First-principles data

ωB97M-V/C-PCM//B3LYP-D4 gives HOCl + SiH<sub>2</sub>(GeH<sub>3</sub>)<sub>2</sub> → HCl + SiH<sub>2</sub>(GeH<sub>3</sub>)(OGeH<sub>3</sub>) (in water) (1 molar in pure water, molecules treated as undissociated, explicit solvent omitted) (remark: checked against only a few measurements) a free energy of reaction ΔG<sub>r</sub> (T = 25 °C) of -333.4 kJ mol⁻¹.
r2SCAN+rVV10 predicts that wurtzite GaN with Mg on 8.33% of the cation sites and Hf on 8.33% of the cation sites ((0001) film at -2% biaxial strain, one quasi-random Ga40Mg4Hf4N48 cell, single domain) (remark: not checked against measurements) has a 33 component of the piezoelectric stress tensor e of 0.88 C m⁻², a 31 component of the piezoelectric stress tensor e of -0.65 C m⁻², a 15 component of the piezoelectric stress tensor e of -0.42 C m⁻² and a piezoelectric stress constant e<sub>31</sub>,f of a clamped thin film of -0.93 C m⁻².